First-principles data

PBEsol run on orthorhombic Ni5Si in Cmmm, (0 1 0) face, 15.3-Å-thick slab finished: work function = 5.0 eV
PBEsol run on tetragonal Zr8Si in I4/mmm, (0 0 1) face, 4.2-Å-thick slab finished: work function = 3.8 eV
HSE06 run on tetragonal YNiCuSi2 in I-4m2, (1 0 0) face, 9.8-Å-thick slab finished: work function = 4.3 eV
r²SCAN+D3(BJ) run on Sr3Ca4Zn in P4/mmm, (110) surface, 13.7 Å film finished: work function = 2.7 eV
vdW-DF run on Co4ZnAl5 in P4/mmm, (110) surface, 8.0 Å film finished: work function = 4.5 eV
vdW-DF3-opt2 run on V3W6Cr2, film, in (110) orientation,, ≈8-Å-thick layer, indices in the ordered crystal's lattice basis finished: work function = 4.8 eV
optB88-vdW run on monoclinic IrPdSi2 in P21/m, (1 1 0) face, 8.8-Å-thick slab finished: work function = 4.8 eV
r2SCAN run on Cu5Al, (10-10) film, about 8 Å thick ({11-20} on the underlying hexagonal axes), with Ru for the outermost Cu finished: work function = 4.8 eV
r2SCAN run on orthorhombic MnFe2Co in Pmm2, (1 1 0) face, 7.9-Å-thick slab finished: work function = 4.1 eV
PBEsol run on HfZrTaS6, Br substituting for S (next to 1 Hf and 2 Zr) in a sheet, 1 in 18 (remark: doubtful: this method may have relaxed the cell to another structure than the given one) finished: work function = 5.1 eV
r2SCAN run on Tm, film, in (001) orientation,, roughly 8 Å in thickness, outermost Tm sites occupied by Zr (remark: doubtful) finished: work function = 3.5 eV
LDA run on rhombohedral MgNi4P2 in R-3m, (11-20) face, 3.8-Å-thick slab finished: work function = 4.6 eV
r2SCAN run on ZrTiS4, Nb atom occupying a Zr lattice site (Nb(Zr)) in a sheet, site fraction 1/6 (remark: doubtful) finished: work function = 5.6 eV
HSE06 run on orthorhombic Ti5Si in Cmmm, (1 0 0) face, 7.8-Å-thick slab finished: work function = 3.8 eV
WC run on monoclinic HfTe2Cl2 in C2/m, (1 1 0) face, 10.7-Å-thick slab finished: work function = 5.0 eV
vdW-DF3-opt1 run on tetragonal Pt3Au in P4/mmm, (1 1 0) face, 3.9-Å-thick slab finished: work function = 5.9 eV
LDA run on W2Cr in Cmcm, (001) surface, 10.9 Å film finished: work function = 5.0 eV
PBEsol run on Ni6Zn2N, film, in (111) orientation,, ~12 Å thick, indexed on the ordered crystal's axes, outermost Ni replaced by Co finished: work function = 5.3 eV
PBEsol run on Ag8Cu, film, in (100) orientation,, slab thickness ca. 9 Å, Miller indices {731} in the underlying cubic lattice, Pd substitution at the outermost Ag positions finished: work function = 4.6 eV
LDA run on tetragonal SrPdCuGe2 in I-4m2, (1 0 0) face, 6.5-Å-thick slab finished: work function = 4.0 eV
MS-B86bl run on V2Pd3 in Cmcm, (001) surface, 6.5 Å film finished: work function = 4.3 eV
LDA run on cubic RhAuCuZn in F-43m, (1 1 0) face, 10.6-Å-thick slab finished: work function = 5.2 eV
r2SCAN run on tetragonal Ni5Zn2As in I4/mmm, (1 0 0) face, 9.0-Å-thick slab finished: work function = 4.7 eV
r2SCAN run on tetragonal PdTi2Ge2 in P4/mbm, (1 0 0) face, 9.6-Å-thick slab finished: work function = 3.7 eV
optB86b-vdW run on Co2Sn3 in P63/mmc, (0001) surface, 18.9 Å film finished: work function = 4.3 eV
HSE03+SOC run on trigonal SiTe in P-3m1, two-dimensional (2D) nanosheet, 4-layer slab finished: work function = 3.8 eV
MS-PBEl run on monoclinic HfZrS2Te2 in C2/m, two-dimensional (2D) nanosheet, 1L nanosheet finished: work function = 4.9 eV
HSE06 run on hexagonal TiIrP in P-62m, (10-10) face, 16.1-Å-thick slab finished: work function = 4.1 eV
PBEsol run on Mo2SSeTe2, Cl atom occupying a Se lattice site (Cl(Se)) in a sheet, site fraction 1/6 (remark: doubtful) finished: work function = 3.9 eV
HISS run on WSi2C3, film, in (010) orientation,, ≈14-Å-thick layer, indices in the ordered crystal's lattice basis finished: work function = 5.4 eV
r²SCAN+SOC run on rhombohedral GeSi6C in R3m, (11-20) face, 7.4-Å-thick slab finished: work function = 5.1 eV
HSE06 run on hexagonal Ir3Zn in P-6m2, (11-20) face, 8.2-Å-thick slab finished: work function = 4.6 eV